LiNiP₂O₇ (space group C2, monoclinic)
functional: r²SCAN
maximum local spin moment: 0.979 μ_B

SrNiBi₄ (space group Pmma, orthorhombic)
functional: GGA-PBE
maximum local spin moment: 0.000 μ_B

Gd₂GaAlO₆ (space group R3̄, rhombohedral)
functional: HSEsol
maximum local spin moment: 6.873 μ_B

NbV3O8 (space group C2/m)
functional: GGA-PBEsol
maximum local spin moment: 1.293 μ_B

ZrFe₆Al₆ (space group Immm, orthorhombic)
functional: GGA-PBE
maximum local spin moment: 1.810 μ_B

H₂MnO₂ (space group C2/m, monoclinic)
functional: DFT-LDA
maximum local spin moment: 4.792 μ_B
observed: H2MnO2 (trigonal, P-3m1): ordered moment 4.9 μB (for Mn, 4.2 K)

BiCoO₂S (space group Pmm2, orthorhombic)
functional: GGA-PBEsol
maximum local spin moment: 1.857 μ_B

Mg₃B₂VO₈ (space group Pmc2₁, orthorhombic)
functional: r²SCAN
maximum local spin moment: 1.030 μ_B

Ni₅CrO₈ (space group R3̄m, rhombohedral)
functional: PBE+U
maximum local spin moment: 2.780 μ_B

MnSb₂Se₄ (space group C2/m, monoclinic), spins ferromagnetic
functional: optB88-vdW
maximum local spin moment: 4.198 μ_B

MnFePd (space group I4mm), +1.2% shear strain between [001] and [100]
functional: GGA-PBE
remark: doubtful: differences from other cells or methods may come from unequal k-meshes, smearings or other settings
maximum local spin moment: 2.557 μ_B

VWO₄ (space group Pc, monoclinic)
functional: GGA-PBE
remark: doubtful
maximum local spin moment: 1.621 μ_B

Rb₂EuZn₇ (space group Cmcm, orthorhombic)
functional: PBE+U
maximum local spin moment: 6.750 μ_B

MnSbO₃ (space group R3m, rhombohedral), -3% biaxial strain in the (0001) plane, other dimensions held
functional: GGA-PBEsol
maximum local spin moment: 3.592 μ_B
E_strain: 22.94 meV/atom
average in-plane normal stress (+ tensile, − compressive): -9.789 GPa

CrCl3 (space group R-3), on the lattice of CrBr3
functional: r2SCAN+rVV10
maximum local spin moment: 2.765 μ_B
observed: unstrained CrCl3 (P3112): ordered moment 2.82 μB (for Cr, 4.2 K)

O3-type sodium chromium oxide
functional: PBE+U
remark: not the ground state
maximum local spin moment: 2.682 μ_B